Calculated properties

According to DFT-PBEsol, the tantalum cobalt boride TaCo2B2 (space group I4/mmm, tetragonal) (-0.75% biaxial strain in the (110) plane) has a density of electronic states g(E) within roughly 0.2 eV on either side of the Fermi level of 0.579 states/eV per atom, an E(ε) − E(0) of 2.340 meV atom⁻¹ and a mean in-plane stress (negative in compression) of -5.510 GPa.
At the DFT (LDA) level, CoTeI (space group Pmmn, orthorhombic) (+2.4% uniaxial strain along [100], other dimensions held) shows a density of electronic states g(E) within roughly 0.2 eV on either side of the Fermi level of 0.490 states/eV per atom, an E(ε) − E(0) of 5.922 meV atom⁻¹ and a uniaxial stress (tension positive) of 3.100 GPa.
At the DFT-PBEsol level, MoSi2-type Ti2Pd (space group I4/mmm) (-4.5% biaxial strain in the (100) plane, other dimensions held) shows a density of electronic states g(E) within roughly 0.2 eV on either side of the Fermi level of 0.657 states/eV per atom, a Fermi velocity averaged over the Fermi surface of 3.991 10⁵ m/s, an E(ε) − E(0) of 75.81 meV atom⁻¹ and a mean in-plane stress (negative in compression) of -18.94 GPa.
According to hybrid DFT (HSE06), the calcium copper fluoride CaCuF6 (space group R-3, rhombohedral) (-1.6% biaxial strain in the (0001) plane) (remark: doubtful: the average over energy may be far from the value at the Fermi level itself, and can even change the other way) has a density of electronic states g(E) within roughly 0.2 eV on either side of the Fermi level of 0.588 states/eV per atom.
According to HISS+SOC, the lutetium rhodium antimonide Lu2Rh2Sb (space group Immm, orthorhombic) has a density of electronic states g(E) within roughly 0.2 eV on either side of the Fermi level of 0.254 states/eV per atom.
According to OFR2, ZrWV4 intermetallic (space group F-43m, cubic) has a density of electronic states g(E) within roughly 0.2 eV on either side of the Fermi level of 1.496 states/eV per atom.
At the DFT (r2SCAN) level, the barium palladium zinc silicide BaPdZn2Si (space group I4mm, tetragonal) (+4.5% shear strain between [110] and [001]) shows a density of electronic states g(E) within roughly 0.2 eV on either side of the Fermi level of 0.427 states/eV per atom, an E(ε) − E(0) of 4.706 meV atom⁻¹ and a shearing stress of 1.646 GPa.
According to vdW-DF2, SnSe2 (tin(IV) selenide) (space group R3m, rhombohedral) (remark: doubtful: it relaxed to a cell whose proportions differ from the given one's by over 8%) has a density of electronic states g(E) within roughly 0.2 eV on either side of the Fermi level of 0.670 states/eV per atom and a Fermi velocity averaged over the Fermi surface of 4.946 10⁵ m/s.